Simulation summary

* Ti$_5$MoCo$_4$ intermetallic in P4/mmm, neutral Ti vacancy (V$_{\mathrm{Ti}}$) (site 1 of 3), 40-atom cell: r²SCAN+rVV10 density of electronic states g(E) within roughly 0.4 eV on either side of the Fermi level 0.906 states/eV per atom
* ZrV6Sn4 in C2/m, neutral Sn vacancy (12-fold site), 33-atom cell: HSE06 density of electronic states g(E) within roughly 0.4 eV on either side of the Fermi level 0.395 states/eV per atom
* W6P5N in P-62m: mBEEF density of electronic states g(E) within roughly 0.4 eV on either side of the Fermi level 0.439 states/eV per atom, enthalpy of mixing ΔH$_{mix}$ from the P$\bar{6}$m2 end members WN and WP 116.9 meV per atom
* CoNi2CuAl4 in P4mm, neutral Ni-on-Al antisite (next to 6 Al, 4 Cu and 4 Ni), 32-atom cell: r2SCAN density of electronic states g(E) within roughly 0.4 eV on either side of the Fermi level 0.396 states/eV per atom, spin polarization near E$_F$ 4.82 %, maximum site-projected spin moment 0.747 μ_B
* Zr$_5$N$_5$O$_2$ in C2/m: r²SCAN+SOC density of electronic states g(E) within roughly 0.4 eV on either side of the Fermi level 0.111 states/eV per atom
* WSn$_3$S$_5$Se$_3$ in Cm: PBEsol density of electronic states g(E) within roughly 0.4 eV on either side of the Fermi level 0.408 states/eV per atom
* Nb$_2$Ru$_3$Ni$_3$Al$_4$ intermetallic in P1, neutral Ni-on-Ru antisite defect (Ni$_{\mathrm{Ru}}$) (site 2 of 3), 36-atom cell: BEEF-vdW density of electronic states g(E) within roughly 0.4 eV on either side of the Fermi level 0.599 states/eV per atom
* Pt$_2$Pd$_3$ intermetallic in I4/mmm, neutral Pd vacancy (V$_{\mathrm{Pd}}$) (next to 8 Pd and 4 Pt), 25-atom cell: r²SCAN+SOC density of electronic states g(E) within roughly 0.4 eV on either side of the Fermi level 1.446 states/eV per atom
* SrAu$_2$Zn$_2$ intermetallic in Cmme, substitutional Ag on the Zn site (Ag$_{\mathrm{Zn}}$) (4-fold site), 1 in 12: r2SCAN density of electronic states g(E) within roughly 0.4 eV on either side of the Fermi level 0.395 states/eV per atom
* Y$_6$Pt$_{13}$Ga$_4$ intermetallic in Im$\bar{3}$m, substitutional Au on the Pt site (Au$_{\mathrm{Pt}}$) (next to 6 Y), 1 in 26: rMS-RPBEl density of electronic states g(E) within roughly 0.4 eV on either side of the Fermi level 0.377 states/eV per atom
* SrPdIn intermetallic in Pnma: rev-vdW-DF2 density of electronic states g(E) within roughly 0.4 eV on either side of the Fermi level 0.531 states/eV per atom
* L12 TiPt$_3$, substitutional Ba on the Ti site (Ba$_{\mathrm{Ti}}$), 1 in 8: HSE06 (remark: doubtful) density of electronic states g(E) within roughly 0.4 eV on either side of the Fermi level 0.268 states/eV per atom
* V$_4$Ni$_5$ intermetallic in I4/mmm, substitutional Zn on the Ni site (Zn$_{\mathrm{Ni}}$) (next to 8 Ni and 4 V), 1 in 15: LDA density of electronic states g(E) within roughly 0.4 eV on either side of the Fermi level 1.143 states/eV per atom
* BeCdSn$_4$Zn$_2$Te$_8$ in P$\bar{1}$: vdW-DF2 density of electronic states g(E) within roughly 0.4 eV on either side of the Fermi level 0.285 states/eV per atom
* Pt$_3$S$_2$Se$_2$Te$_2$ in P3m1, neutral S vacancy (V$_{\mathrm{S}}$) (site 1 of 2), 36-atom cell: LDA density of electronic states g(E) within roughly 0.4 eV on either side of the Fermi level 0.365 states/eV per atom
* Co$_2$PdNi$_5$ intermetallic in Pbam, neutral Pd-on-Co antisite defect (Pd$_{\mathrm{Co}}$), 32-atom cell: BEEF-vdW density of electronic states g(E) within roughly 0.4 eV on either side of the Fermi level 1.310 states/eV per atom, spin polarization near E$_F$ -74.41 %, total spin moment m$_s$ of the cell 26.7 μ_B, maximum site-projected spin moment 1.776 μ_B